Simulation summary

HISS predicts that a freestanding sheet of CuC$_4$N$_2$H$_4$Cl$_2$ [C2/m] (3-layer stack) (remark: doubtful) has an electron effective mass m* of 8.42 m₀. DFT (PBEsol) gives O substituting for F (3-fold site) in KCd2F5 [Immm] (1 in 20) a net spin magnetic moment per cell of 1 μ_B and a largest atomic spin magnetic moment of 0.791 μ_B. HSE06 hybrid DFT predicts that the (0001) surface of CaAu3Zn3 [P63/m] (6.3 Å film) has a calculated band-gap energy of 0.00 eV. r2SCAN meta-GGA predicts that Cd$_2$Hg$_3$S$_6$Zn [P3m1] has a lattice parameter a of 4.109 Å and a c-axis length of 20.29 Å. r2SCAN meta-GGA gives Ba5TaN4F2 [Amm2] a D(E) averaged from about 0.4 eV below to about 0.4 eV above E$_F$ of 0.196 states/eV per atom. r2SCAN meta-GGA predicts that Ba$_4$Co$_3$Ga$_8$Ni [Cm] has a D(E) averaged from about 0.4 eV below to about 0.4 eV above E$_F$ of 0.697 states/eV per atom and an energy relative to the composition-weighted average of BaNiGa$_2$ and BaCoGa$_2$ in their Cmcm forms of -0.385 meV atom⁻¹. HSE06 hybrid DFT predicts that the (001) facet of O$_3$ScV [Pnma] (5.0-Å-thick slab) (remark: doubtful: the result may have an error that comes from the set-up or the analysis) has a largest atomic spin magnetic moment of 1.532 μ_B. DFT (PBEsol) predicts that Y substituting for La in La2FeSnO6 [R-3] (1 in 6) (remark: not the ground state) has a substitution energy E$_{sub}$ of 0.15 eV.